Simulation summary

gaseous Ta(NEtMe), name: (ethylmethylamido)tantalum by B2GP-PLYP-D3(BJ)//ωB97X-D3(BJ) (remark: not checked against measurements; spin-contaminated) => vertical electron affinity 0.02 eV, adiabatic electron affinity 0.09 eV, anion vertical detachment energy 0.18 eV
α-cristobalite SiO2(101) with 4.9 single silanols per nm², reaction O-H* + Ru(EtCp)(dmpd) → O-Ru(EtCp)* + Hdmpd (first ligand exchange; dmpd = 2,4-dimethylpentadienyl), 1.63 nm² cell by rev-vdW-DF2//r2SCAN+rVV10 (remark: not checked against measurements) => adsorption energy before reaction (negative if bound) -0.89 eV, reaction energy (from the separated reactants to the separated products) 1.45 eV, reaction energy (from the separated reactants to the separated products, at the best site found) 1.10 eV, reaction energy (from the separated reactants to the adsorbed products, before desorption) -0.41 eV, desorption energy of the gaseous product 1.86 eV
one H atom captured by and sitting in an O vacancy of amorphous In2O3, average over sites by HISS (remark: a learned potential made the glass; not checked against measurements; only 7 of 21 sites gave a value; leaves out sites that trap nothing, so probably too deep for the whole film; some of its traps are shallow in r2SCAN, and may ionise in a larger cell) => transition level below conduction band (+1/-1) -0.87 eV, transition level below conduction band (+1/-1, after any downhill hop at each charge) -1.04 eV
adsorbate-free Ir(111), surface Ir atom (bonded to 9 Ir, and to Cl of the adsorbate; 0.1 Å above the adsorbate-free surface's top heavy atom; one of 3 alike) beside intact adsorbed SiHCl3, at a coverage of 0.98/nm² by PBEsol ΔSCF on r2SCAN+rVV10 geometries (remark: its lab check passed, but had no case like this; partly dissociated, with a bond stretched by over 18%; at best metastable, as a reacted form is lower) => core-level Ir 4f7/2 binding energy (from the Fermi level, calibrated to one measured line) 60.61 eV, core-level Ir 4f7/2 binding-energy shift (relative to the substrate's own line) -0.20 eV
amorphous InGaO_x (In/Ga = 1/5), 14 O atoms (those within 4 Å of the defect) at an O vacancy holding one H (charge -1; as H on metal; the missing O was bonded to 3 Ga; nearest metals Ga at 2.1 Å, Ga at 2.2 Å, Ga at 2.3 Å, Ga at 3.1 Å and Ga at 3.7 Å) by DFT (r2SCAN) (remark: not checked against measurements; a learned potential made the glass; metals trap two of the electrons, and in HSE06 such forms are almost never as stable as charge +1; includes a lasting rearrangement of the glass; without the cell's charged background, about 0.2 eV higher per unit of positive charge) => mean initial-state O 1s binding-energy shift (relative to the same atoms without the defect) -0.05 eV
HCl-induced aluminum–nitrogen bond cleavage in [Al(OH)3–NH2]⁻(aq) (a molecular model of AlN under basic conditions), route starting with metal binding of the new group, in 1 M pre-associated etchant with 3 extra explicit solvent waters by r2SCAN-D4/SMD//B3LYP-D4 (remark: this method missed its lab check; the metal has fewer neighbors than in many solids, so may react far more easily than its film; the metal may hold too few waters; ωB97M-V's barriers on metals are below measured ones) => Gibbs energy barrier at 25 °C (largest rise from the reactants or any minimum reached first) 42.2 kJ/mol, log10 of the Eyring rate per bond in s⁻¹ (25 °C, 1 mol/L of preassociated etchant) 5.4
reduced-density amorphous InGaZnO4 (ρ = 5.24 g cm⁻³), Ga atom (bonded to 4 O; 2.70 Å from the defect) at interstitial H (charge +1; as a hydroxyl; nearest metals In at 2.6 Å, Zn at 2.6 Å, Ga at 2.7 Å, In at 2.8 Å and Zn at 2.8 Å) by LAK on r2SCAN geometries (remark: such values missed their lab check; a learned potential made the glass; the sign means little, as η is near 1) => quadrupole coupling C_Q of ⁷¹Ga 15.7 MHz
Cu(111) slab with a single Ni-for-Cu substitution at 2.1 Å depth by RPBE on rescaled rev-vdW-DF2 geometries (remark: the same calculation in rev-vdW-DF2 missed its lab check on pure metals) => substitution energy (Ni taken from ferromagnetic solid Ni, Cu returned to solid Cu) 0.00 eV, segregation energy (from the like site 4.1 Å deep, negative if this site is favored) 0.05 eV
diamond cubic elemental silicon, Bi-Zn pair (BiSi–ZnSi), charge -1, atom: Bi with 3 Si at 2.62 Å and 1 Zn at 2.65 Å, part of the defect by HSE06 ΔSCF on r2SCAN geometries (remark: such values missed their lab check, which had only other elements; one k-point can split like atoms by about 0.3 eV; the frozen core may make Bi's shifts too large) => core-level Bi 4f binding-energy shift (relative to Bi on Si's site at charge +1) -1.09 eV
Hf(C4H3O6)(OH)(H2O)4(aq) = Hf(C4H3O6)(OH)2(H2O)⁻ + 2 H2O + H⁺, ligand, in any protonation state: L-tartrate by r2SCAN-D4/SMD//B3LYP-D4 with 12 explicit outer waters (remark: the same calculation in ωB97M-V/SMD missed its lab check; the method's mean absolute error on like measurements is 2.6 log units) => pKa at 25 °C 2.1
reactant complex of the gas-phase reaction Al(CH3CH(CH3)O)(CH3)2 + Si(O)(OSiH3)3 → Al(CH3C(CH3)O)(CH3)2 + Si(OH)(OSiH3)3, doublet; second reactant: a molecular model of a non-bridging oxygen, which is an Si-O radical; surface modeled: silica by ωB97X-D3(BJ) => C-H distance (bond that the reaction breaks) 1.11 Å, C-H Mayer bond order (bond that the reaction breaks) 0.91, O-H distance (bond that the reaction forms) 2.94 Å, O-H Mayer bond order (bond that the reaction forms) 0.00
the gas-phase reaction AgCl(C2Me2) → AgCl + butyne, C2Me2: 2-butyne, butyne: 2-butyne by ωB97M(2)//PBE0-D3(BJ) (remark: not checked against measurements) => bond dissociation enthalpy at 298 K 119.9 kJ/mol
(0001) surface of AlN, hydrogen-terminated away from the reaction site, reaction GaH(g) + NH2* → NH(GaH2)* (insertion in a surface bond) at a surface Al atom, fractional H surface coverage 0.75, Al-H at a neighbouring site, slab supercell with 1.00 nm² surface area per side by rev-vdW-DF2//r2SCAN+rVV10 (remark: not checked against measurements; a lower path may exist; the surface rearranged as it relaxed) => activation barrier (from the adsorbed state) 2.74 eV, transition-state energy (relative to the separated reactants) 0.34 eV, reverse barrier 2.13 eV
elementary step SiHSiH* → 2SiH* on the Ru(10-15) surface by harmonic transition-state theory on optB88-vdW//rev-vdW-DF2 (remark: the same calculation in rev-vdW-DF2 missed its lab check on barriers) => log10 of the backward rate constant in s⁻¹ (300 °C, per site at unit coverages) 4.6
gold (space group Fm-3m), under (110)[1-10] shear, all other stress components relaxed by DFT (r2SCAN) => strain normal to the plane (at 1.4% shear strain) 0.0 %, strain normal to the plane (at 3.5% shear strain) -0.1 %, strain normal to the plane (at 7% shear strain) -0.6 %, strain normal to the plane (at 10.5% shear strain) -1.3 %, strain normal to the plane (at 12.2% shear strain) -1.8 %, strain normal to the plane (at 14% shear strain) -2.2 %
wurtzite Al0.67Sc0.33N with compensating vacancies on 2.08% of the cation sites and compensating vacancies on 2.08% of the N sites, stress-free, one quasi-random Al31Sc16N47 cell, single domain by DFT-PBEsol => piezoelectric constant e33 2.86 C/m², piezoelectric constant e31 -0.69 C/m², piezoelectric constant e15 -0.21 C/m², piezoelectric constant e31,f of a clamped film -2.94 C/m²
clean molybdenum (110) surface, reaction C2H5S* + H2 → C2H6S + H* at a full inhibitor layer of diethyl sulfide (bound by Et2S → C2H5S* + C2H5*; 2.6 per nm²), 1.54 nm² surface unit cell, gas-phase pressure of 10 Pa by transition-state theory on r2SCAN+rVV10 (remark: this method missed its lab check on layers' densities and losses; the reference surface relaxed to a lower form; the saddle may be that of another motion) => Arrhenius activation energy of the reaction from the adsorbed state (250 °C) 0.52 eV, log10 of the prefactor of the reaction from the adsorbed state in s⁻¹ (250 °C) 10.3, log10 of the rate constant of the reaction from the adsorbed state in s⁻¹ (250 °C) 5.3, log10 of the reverse rate constant in s⁻¹ (250 °C) 12.9, log10 of the reaction probability per collision (250 °C) -16.4
Si adatom on the Si-terminated (101) surface of ThSi2-type LaSi2, without surface reconstruction by DFT (r2SCAN) (remark: this method missed its lab check on pure metals' adatoms; its lowest form is Si vacancy plus 2 × Si adatom; a lower path may exist; another, rearranged cut of this plane is lower; this ideal face wouldn't be stable in equilibrium) => migration barrier (along [010]) 0.61 eV, migration barrier counted from the lowest metastable state on its path (along [010]) 0.43 eV, migration barrier (across [010]) 1.66 eV, migration barrier counted from the lowest metastable state on its path (across [010]) 1.49 eV
bare Ru(0001) surface versus an amorphous Si3N4 surface with 4.3 NH2 per nm² and 4.3 NH per nm², initial uptake of bis(ethylcyclopentadienyl)ruthenium after the inhibitor hexafluoroacetylacetone (enol) (100 Pa; a full layer wherever it stays), under 10 Pa of precursor by transition-state theory on optB88-vdW//r2SCAN+rVV10 (no better than guessing on published processes) (remark: r2SCAN+rVV10 missed its lab check on sticking probabilities; first steps on ideal surfaces, not a film's selectivity; one patch of a glass that a learned potential made; the slab has a lower form; this approach missed its lab check on selectivity; uptake on Ru(0001) is rough) => log10 of the uptake rate on Ru(0001) over that on Si3N4 (150 °C) 32.8, log10 of the uptake rate on Ru(0001) over that on Si3N4 (250 °C) 25.5, log10 of the uptake rate on Ru(0001) over that on Si3N4 (350 °C) 20.6
anatase-based superlattice with TiO2 and SiO2 layers parallel to the (100) plane, 1 and 1 cation planes in turn, stress-free, space group P21/m, the ideal anatase cell's axes by DFT-PBEsol (remark: not checked against measurements) => lattice constant a 3.597 Å, lattice constant b 3.535 Å, lattice constant c 9.344 Å, volume per formula unit 29.62 Å³, largest deviation of a cell angle from 90° 4.2 degrees
the gas-phase reaction H2O + Si(OCH3)(OSiH3)3 → CH3OH + Si(OH)(OSiH3)3, second reactant: a molecular model of a methoxy group; surface modeled: silica by ωB97X-D3(BJ) => H-O distance (reacting bond in the first reactant) 0.96 Å, H-O Mayer bond order (reacting bond in the first reactant) 1.00, Si-O distance (reacting bond in the second reactant) 1.62 Å, Si-O Mayer bond order (reacting bond in the second reactant) 1.24, Hirshfeld charge on the Si at the reaction site in the second reactant 0.6 e
N(ads) on the (Al,Sc)-terminated (111) face of Al3Sc, 1.1 N/nm², most stable site by RPBE on rescaled rev-vdW-DF2 geometries (remark: the same calculation in rev-vdW-DF2 missed its lab check on pure metals) => adsorption energy (N taken from gaseous NH3 minus 3/2 H2, negative if exothermic) -0.02 eV
electron-attachment-induced N2 loss from gas-phase Ni(CO)2(N2) giving Ni(CO)2⁻ by PBE0-D3(BJ)//ωB97X-D3(BJ) (remark: not checked against measurements; the double hybrid and the other functionals disagree) => thermochemical threshold energy at 0 K -0.03 eV
vapor-phase Fe(CO)4(OH2) splitting into neutral Fe(CO)4 and H2O fragments by r2SCAN-D4//ωB97X-D3(BJ) (remark: not checked against measurements; the double hybrid and the other functionals disagree; a ground state's spin is unsure) => bond dissociation energy at 0 K 0.50 eV